First-principles data

Compound  Symmetry  System  Functional  Remark  Result
MgIn2S4 (magnesium indium sulfide)  Fd-3m  interstitial H atom (H_i)  r²SCAN with HSE06 band edges  -  E(1+/1-) - E_VBM 2.26 eV; E_CBM - E(1+/1-) 0.49 eV
β-silver metavanadate  Cm  Mo substituting for vanadium (Mo_V), on the 2a site, fractional coordinates 0.42, 0, 0.64  hybrid DFT (HSE06)  further charges may be stable  E(1+/0) - E_VBM 1.96 eV; E_CBM - E(1+/0) 0.89 eV